DFT results

When Sn in hcp Ru at the symmetric tilt grain boundary with boundary plane (10-11) and rotation axis [1-210] (1 solute atom per 0.66 nm²) is calculated with RPBE (remark: the same calculation in r2SCAN missed its lab check), the segregation energy from a substitutional site in bulk Ru (negative if bound) (most stable site) is -0.23 eV.